Calculated properties

compound  symmetry  functional  remark  elastic-constant Debye temperature TD [K]
Ag₃AlGa₂S₆  P31m  HSE06 hybrid DFT  -  291.0
Ca₂Pd₃Pt₃Al₄  Cmmm  GGA-PBEsol  -  357.4
Rh₄Co₆NiRu  P1̄  r2SCAN meta-GGA  doubtful  439.7
AlZrTaO₆  P4₂nm  GGA-PBEsol  -  609.9
Cs₂Ca₂H₂ClF₃  Fmmm  PET-MAD-S 1.6 (machine-learned potential)  -  317.2
GaB₂As₂Sb  Imm2  PET-MAD-S 1.6 (machine-learned potential)  -  441.6
NaAg3ZrSe2S2  Cmm2  HSE06 hybrid DFT  -  186.1
AgAuS2  C2/m  GGA-PBEsol  -  165.5
V₂OF₄  C2/c  GGA-PBEsol  -  476.4
Yb₃Ag₂HgGe₃  Amm2  r2SCAN meta-GGA  -  230.5
V₂PdNi  Cmmm  r2SCAN meta-GGA  -  466.2
MgCd₂Zn₂Se₅  R3m  GGA-PBEsol  -  218.2
Ca₂Ir₂Ni  Immm  DFT-LDA  -  289.3
Zn₂GaPN₄  Pmn2₁  r2SCAN meta-GGA  -  658.5
IrRh₂Pt₁₂  I4/m  PET-OMat-S (machine-learned potential)  -  239.7
Ti₂N₂O  Cmc2₁  DFT-LDA  -  390.7
CdHg2Zn2Te5  C2  GGA-PBEsol  -  170.3
AuCu₂Zn  I4/mmm  GGA-PBEsol  -  252.1
Ni₂PdCd₄  I4/mmm  PET-OMat-S (machine-learned potential)  -  228.1
In₃SbS₆  P2₁/m  GGA-PBEsol  -  228.7
Sr4Pt2Pd  R-3m  HSE06 hybrid DFT  -  182.6
Sc₃As₂Te  C2/m  GGA-PBEsol  -  376.7
BaIrS₂  Cmcm  MACE-MPA-0 (machine-learned potential)  -  199.2
MgScZr₂  P4mm  GGA-PBEsol  -  301.3